{"compound": "BiMgNa", "space_group": "P4/nmm", "method": "r²SCAN+rVV10", "net magnetic moment [μB/atom]": 0.00}